| Compound | Case | Theory | Eckart tunneling factor at the highest transition state (100 °C) | Eckart tunneling factor at the highest transition state (200 °C) | Eckart tunneling factor at the highest transition state (300 °C) | Eckart tunneling factor at the highest transition state (400 °C) |
|---|---|---|---|---|---|---|
| the gas-phase ligand exchange MoCl5 + BH3 → MoHCl4 + BH2Cl | - | ωB97M-V//ωB97X-D3(BJ) | 1 | 1 | 1 | 1 |
| gas-phase silylation reaction MoOCl4 + SiH2Cl2 → MoO(SiHCl2)Cl3 + HCl | - | ωB97M-V//ωB97X-D3(BJ) (ωB97X-V for some structures) | 1.9 | 1.5 | 1.3 | 1.2 |
| gas-phase reaction Si(CH3)3(OCH3) + HOSiH2OSiH2OH → Si(CH3)3(OSiH2OSiH2OH) + CH3OH | path: proton relay through the neighboring OH; second reactant: a molecular model of a pair of neighbouring silanols; surface modeled: silica | ωB97M-V//ωB97X-D3(BJ) | 1 | 1 | 1 | 1 |
| gas-phase reaction HF + Si(CH3)(OSiH3)3 → CH4 + SiF(OSiH3)3 | second reactant: a molecular model of a methyl; surface modeled: a low-k organosilicate | ωB97M-V//ωB97X-D3(BJ) | 1.5 | 1.3 | 1.2 | 1.1 |